HISS run on (110) Sn2GeSi surface in I-42d, tetragonal, 4.3 Å thick hydrogen-passivated film finished: conduction band minimum below the vacuum level = 2.82 eV